crystal	system	functional	remark	result
bare α-Al$_{2}$O$_{3}$(0001) slab	ordered monolayer of the thiol C10H5F17S (R-SH → RS* + H*, R = 1H,1H,2H,2H-perfluorodecyl, H* on a surface anion)	optB88-vdW on rev-vdW-DF2 geometries	this kind of calculation missed its lab check; at one density or more, a surface atom has sunk, which raises the work function, and another form may be as low	molecular areal density of lowest energy per molecule (candidates 2.04, 2.56 and 3.41) 2.04 molecules/nm²
O interstitial in amorphous In-Ga-Zn-O (In:Ga:Zn = 2:3:1)	at a site where it rests at charge 0 as a peroxide ion, with O bonded to Ga at 2.11 Å, In at 2.20 Å, In at 2.54 Å, and O bonded to Ga at 2.16 Å, In at 2.17 Å, In at 2.48 Å, Fermi level at the conduction band minimum, against ½O2	HSE06	a learned potential made the glass; not checked against measurements, and a related check on crystals missed; one site in one model; includes a lasting rearrangement of the glass	formation energy in charge state -2 -1.52 eV
the gas-phase reaction Sc(vinyl)3 → ScH(vinyl)2 + C2H2	-	ωB97M(2)//PBE0-D3(BJ)	not checked against measurements; the saddle lies below the separated products	H$_{TS}$ − H$_{reactants}$ at 298 K, single step 148.3 kJ mol⁻¹
amorphous form of InGaZnO$_{4}$	O atom (bonded to 1 In, 1 Ga and 1 Zn; to 2 In, 1 Ga and 1 Zn without the defect; 2.54 Å from the defect) at an O vacancy holding one H (charge -1; as H on metal; the missing O was bonded to 3 In and 1 Zn; nearest metals Zn at 1.6 Å, In at 2.0 Å, In at 2.3 Å, In at 2.5 Å and Ga at 3.6 Å)	LAK on r2SCAN geometries	such values missed their lab check; a learned potential made the glass; metals trap two of the electrons, and in HSE06 such forms are almost never as stable as charge +1	electric quadrupole coupling constant C_Q of the O-17 nucleus 4.30 MHz